Calculated properties

Compound	Space group	System	Method	Remark	Theoretical band gap E_g [eV]	experiment
LaAuSTe	R-3m	-	HSE06+D3(BJ)	doubtful	0.20	-
MnNF	Pmn2_1, No. 31	at p = 8 GPa	HSE06	-	1.27	-
BeO	P42/mnm	-3% uniaxial strain along [100], other dimensions held	r²SCANh	-	9.32	unstrained BeO (P63mc): band gap 10.4 eV
PbHg2STe2	Imm2, No. 44	-	GW (G0W0@r²SCAN)	-	1.11	-
PbCrF4	C2/m, No. 12	-	r2SCAN	-	2.02	-
KYbBr3	Pm-3m	+1.5% biaxial strain in the (111) plane	PBEsol	doubtful: two programs disagree under PBEsol; 4f levels left out	3.84	-
ordered In0.25Al0.75N	Pm, No. 6	+3% (001) biaxial strain	GW (G0W0@PBE)	-	3.21	-
WTaCo8Al2	P3m1, No. 156	-	HSE06	-	0.00	-
Ga4Al2AsSb5	C2, No. 5	+1% (001) biaxial strain	HSE06	-	0.99	-
Pd6CuIn2	C2/m, No. 12	-	MS-B86bl	-	0.00	-
TaRu4NiAl2	R-3m	-	OFR2	-	0.00	-
Ca2Mg2SiGe	Pmc2_1, No. 26	-	HSE06	-	0.26	-